DFT results

CsKWO2F4 (Cm) (+3% biaxial strain in the (001) plane, other dimensions held) was studied in GGA-PBEsol, where its energy relative to the unstrained cell equals 3.918 meV/atom and its mean in-plane stress, positive in tension equals 1.024 GPa.